First-principles data

* Cd3O10Se3 (P2_1), -3% biaxial strain in the (010) plane: PET-MAD-S 1.6 (machine-learned potential) strain energy per atom 7.812 meV/atom, average of the two in-plane principal stresses (tension taken as positive) -3.046 GPa
* Cd4S2SeTe (Cm), -1.5% uniaxial strain along [010]: GGA-PBEsol strain energy per atom 1.003 meV/atom, uniaxial stress (tension positive) -0.691 GPa